Simulation summary

When the reaction Ru(EtCp)(dmpd) → C14H19Ru* + H* (by C-H scission; Ru(EtCp)(dmpd) = (2,4-dimethylpentadienyl)(ethylcyclopentadienyl)ruthenium) at a full inhibitor layer of 3-hexyne (bound by hexyne → C6H9* + ½ H2; 2.7 per nm²), less one molecule per cell, on bare Cu(111) (1.48 nm² cell, gas at 10 Pa) is calculated with transition-state theory on rev-vdW-DF2//r²SCAN+rVV10 (remark: not checked against measurements; an unconfirmed saddle; the inhibitors move aside, over an unknown barrier; with estimated vibrations), the Arrhenius activation energy of the reaction from the adsorbed state at 250 °C is 1.55 eV, the log10 of the rate constant from the adsorbed state in s⁻¹ at 250 °C is -0.9, the log10 of the reverse rate constant in s⁻¹ at 250 °C is 7.0 and the log10 of the reaction probability per surface collision at 250 °C is -13.0. When the reaction [I]* + Ru(EtCp)2 → EtCp* + [I]Ru(EtCp)* (Ru(EtCp)2 = bis(ethylcyclopentadienyl)ruthenium) at a full inhibitor layer of iodoethane (bound by EtI → C2H5* + I*; 1.7 per nm²), less one molecule per cell, on TiN (100), bare (1.78 nm² slab cell, gas phase at 10 Pa) is calculated with transition-state theory on optB88-vdW//r²SCAN+rVV10 (remark: not checked against measurements; with estimated vibrations), the Arrhenius activation energy of the reaction from the adsorbed state at 250 °C is 1.81 eV, the log10 of the rate constant from the adsorbed state in s⁻¹ at 250 °C is -3.9, the log10 of the reverse rate constant in s⁻¹ at 250 °C is 5.9 and the log10 of the one-way (forward) rate per site in s⁻¹ at 250 °C, with no reverse reaction is -4.1. When the reaction O-H* + MoO2Cl2 → O-MoO2Cl* + HCl at a full inhibitor layer of (dimethylamino)dimethyl(3,3,3-trifluoropropyl)silane (bound by SiMe2(C2H4CF3)(NMe2) + H* → SiC5H10F3* + C2H7N; 2.1 per nm²), less one molecule per cell, on OH-terminated amorphous SiO2 (4.1 OH nm⁻²) (1.45 nm² slab cell, gas phase at 10 Pa) is calculated with transition-state theory on optB88-vdW//r²SCAN+rVV10 (remark: not checked against measurements; one patch of a glass that a learned potential made; the slab has a lower form; with estimated vibrations), the Arrhenius activation energy of the reaction from the adsorbed state at 400 °C is 0.90 eV, the log10 of the rate constant from the adsorbed state in s⁻¹ at 400 °C is 6.5, the log10 of the reverse rate constant in s⁻¹ at 400 °C is 10.8 and the log10 of the reaction probability per surface collision at 400 °C is -5.9. We ran transition-state theory on HSE06-D3(BJ)//r²SCAN+rVV10 on the reaction O-[C3H9Si]* + MoO2Cl2 → O-MoOCl2(O[C3H9Si])* at a full inhibitor layer of (dimethylamino)trimethylsilane (bound by SiMe3(NMe2) + H* → SiC3H9* + C2H7N; 3.1 per nm²), less one molecule per cell, on monoclinic HfO2(-111) hydroxylated to 2.3 OH/nm² at terminal sites and 2.3 OH/nm² at bridging sites (1.31 nm² slab cell, gas phase at 10 Pa) (remark: not checked against measurements; a higher saddle may lie on the way; the reference layer relaxed to a lower form; with estimated vibrations) and found that its Arrhenius activation energy of the reaction from the adsorbed state at 400 °C is 0.93 eV, its log10 of the rate constant from the adsorbed state in s⁻¹ at 400 °C is 6.3, its log10 of the reverse rate constant in s⁻¹ at 400 °C is 6.7 and its log10 of the one-way (forward) rate per site in s⁻¹ at 400 °C, with no reverse reaction is 4.2. We ran transition-state theory on r²SCAN+rVV10 on the reaction Si(OH)(OtBu)3 → C12H27O4Si* + H* (by O-H scission; Si(OH)(OtBu)3 = tris(tert-butoxy)(hydroxy)silane) at a full inhibitor layer of aniline (bound by aniline → C6H6N* + ½ H2; 1.9 per nm²) on bare Ru(0001) surface (1.57 nm² slab cell, gas phase at 10 Pa) (remark: not checked against measurements; with estimated vibrations) and found that its Arrhenius activation energy of the reaction from the adsorbed state at 250 °C is 0.58 eV, its log10 A (s⁻¹), reaction from the adsorbed state, 250 °C is 13.5, its log10 of the rate constant from the adsorbed state in s⁻¹ at 250 °C is 7.9, its log10 of the reverse rate constant in s⁻¹ at 250 °C is 5.8 and its log10 of the reaction probability per surface collision at 250 °C is 0.0.